First-principles data

PBEsol predicts that SnRuLa [#129] has an E_f of -0.53 eV/atom. PET-OMat-S+D3(BJ) (machine-learned potential) gives ordered In₀.₁₂₅Ga₀.₈₇₅Se₀.₈₇₅S₀.₁₂₅ [#156] a V/N of 24.7 Å^3/atom. HSE06 predicts that Ni₂Te [#194] has an electronic DOS in a window of about ±0.2 eV centered on the Fermi energy of 0.572 states/eV per atom. r²SCAN0 gives Ag₂SbAlTe₄ [#5] a computed energy band gap of 1.88 eV. PBEsol predicts that V₂Ba₃O₇ [#139] (AFM, alternating (110) planes) has an electronic DOS in a window of about ±0.4 eV centered on the Fermi energy of 0.339 states/eV per atom and a largest atomic spin magnetic moment of 0.005 μ_B. PET-OMat-S (machine-learned potential) predicts that AgRu₂Co [#123] has a compression modulus of 180 GPa. HSE06 predicts that Sc2CoGa [P4/mmm] has a magnetic moment of 0.28 μB per atom. HSE06+D3 gives NOClF4 [I4cm] a V/N of 14.3 Å^3/atom. r²SCAN+D3(BJ) gives W2VS4Se2 [P3m1] (spins alternating (10-10) planes) a magnetic moment of 0.00 μB per atom. MACE-MPA-0 (machine-learned potential) gives HfSi2O6 [C222] (at 10 GPa) a V/N of 15.5 Å^3/atom. r2SCAN gives Sb3Te4 [P63/m] a theoretical density of 5.892 g/cc, a nearest-neighbor distance averaged over all atoms of 2.936 Å, a cell length a of 11.30 Å, a c of 4.466 Å and a mean radius of the first coordination shell around the tellurium site of 3.095 Å. PET-OMat-S (machine-learned potential) predicts that CrTaSi₃C₅ [#156] has a c44 of 53.92 GPa, a Poisson's ratio (Voigt–Reuss–Hill average) of 0.291, a longitudinal wave speed cL in a polycrystal of 7.389 km/s, a vt (polycrystal) of 4.014 km/s and a θD^el of 593.6 K. PBEsol predicts that mercury(II) telluride [#194] has an electronic DOS in a window of about ±0.2 eV centered on the Fermi energy of 0.523 states/eV per atom and an average Fermi velocity of 3.354 10⁵ m/s. MACE-MPA-0 (machine-learned potential) predicts that Au₃CoZr₂ [#99] has a lowest zone-centre optic mode frequency (negative when imaginary) of 60.20 cm^-1. r2SCAN predicts that Ba2Pt2Pd2P3 [I-4m2] has a cell length a of 4.330 Å, a c of 19.52 Å, a theoretical density of 8.806 g/cc and a nearest-neighbor distance averaged over all atoms of 2.627 Å. PBEsol gives ordered Ta₀.₅Nb₀.₅N [#44] (-3% (001) biaxial strain, out-of-plane dimension fixed) an E(ε) − E(0) of 60.44 meV atom⁻¹ and an average in-plane stress (tensile positive) of -32.07 GPa.